* Mo(CH₃C(CH₂)(CH₃)N)* → Mo* + CH₃C(CH₂)(CH₃)N* on Mo(111): harmonic transition-state theory on rev-vdW-DF2 (remark: this method missed its lab check on barriers) base-10 logarithm of the forward reaction rate constant in s⁻¹ at 200 °C 4.7, base-10 logarithm of the forward reaction rate constant in s⁻¹ at 300 °C 6.2, base-10 logarithm of the forward reaction rate constant in s⁻¹ at 400 °C 7.2, log10 of the backward rate constant in site⁻¹ s⁻¹ at 300 °C and unit coverages 7.1
* CCHCHC(CH)CHC(ads) → CCHCHCCHC(ads) + CH(ads) on Ru(0001): harmonic transition-state theory on RPBE//rev-vdW-DF2 base-10 logarithm of the forward reaction rate constant in s⁻¹ at 200 °C 9.0, base-10 logarithm of the forward reaction rate constant in s⁻¹ at 300 °C 9.8, base-10 logarithm of the forward reaction rate constant in s⁻¹ at 400 °C 10.4, log10 of the backward rate constant in site⁻¹ s⁻¹ at 300 °C and unit coverages 4.7
* reaction Ir(acac)(CO)2* → Ir(acac)(CO)* + CO* on Ir(211), acac: acetylacetonate: harmonic transition-state theory on RPBE//rev-vdW-DF2 base-10 logarithm of the forward reaction rate constant in s⁻¹ at 200 °C 12.9, base-10 logarithm of the forward reaction rate constant in s⁻¹ at 300 °C 12.9, base-10 logarithm of the forward reaction rate constant in s⁻¹ at 400 °C 12.9, log10 of the backward rate constant in site⁻¹ s⁻¹ at 300 °C and unit coverages 6.4, log10 of the reaction probability per gas-surface collision at 300 °C 0.0
* the reaction Al(C2H5)3* → Al(C2H5)2* + C2H5* on Al/Ni-terminated NiAl(110): harmonic transition-state theory on rev-vdW-DF2 (remark: this method missed its lab check on barriers) base-10 logarithm of the forward reaction rate constant in s⁻¹ at 200 °C 11.1, base-10 logarithm of the forward reaction rate constant in s⁻¹ at 300 °C 11.5, base-10 logarithm of the forward reaction rate constant in s⁻¹ at 400 °C 11.8, log10 of the backward rate constant in site⁻¹ s⁻¹ at 300 °C and unit coverages 9.0, log10 of the reaction probability per gas-surface collision at 300 °C 0.0